{"formula": "InSbS4", "sg": "P-1", "xc": "BEEF-vdW", "remark": "doubtful: it includes the strain energy of another functional's geometry", "formation energy [eV per atom]": -0.27}
{"formula": "MgTaRu2", "sg": "Fm-3m", "xc": "HSE06", "remark": "doubtful: it includes the strain energy of another functional's geometry", "formation energy [eV per atom]": -0.51}
{"formula": "Al3B3N5As", "sg": "Cm", "xc": "PET-MAD-S 1.6 (machine-learned potential)", "remark": "doubtful: it includes the strain energy of another functional's geometry", "formation energy [eV per atom]": -0.67}
{"formula": "La8Au2Ag", "sg": "C2/m", "xc": "r2SCAN", "formation energy [eV per atom]": -0.40}
{"formula": "Nb2Pt2S6TeSe", "sg": "Cm", "xc": "HSE06", "remark": "doubtful: it includes the strain energy of another functional's geometry", "formation energy [eV per atom]": -0.63}
{"formula": "PbCdSn2Te4", "sg": "Imma", "xc": "PBEsol", "formation energy [eV per atom]": -0.28}
{"formula": "In7Te", "sg": "Fm-3m", "xc": "PBEsol", "formation energy [eV per atom]": -0.02}
{"formula": "LaCrH6", "sg": "R-3m", "xc": "TM", "formation energy [eV per atom]": -0.26}
{"formula": "Cu7Al", "sg": "I4/mmm", "xc": "SevenNet-l3i5 (machine-learned potential)", "formation energy [eV per atom]": -0.09}
{"formula": "PdGa6", "sg": "P4/mmm", "xc": "LDA+SOC", "formation energy [eV per atom]": -0.12}
{"formula": "Mn2FePtCo2", "sg": "P4mm", "xc": "MACE-MPA-0 (machine-learned potential)", "formation energy [eV per atom]": -0.09}
{"formula": "PtCu6Al7", "sg": "P2/m", "xc": "vdW-DF", "remark": "doubtful: it includes the strain energy of another functional's geometry", "formation energy [eV per atom]": -0.24}